| Compound | Symmetry | Method | B_0 [GPa] |
|---|---|---|---|
| Rb2VF6 | I4/mmm | r2SCAN | 20 |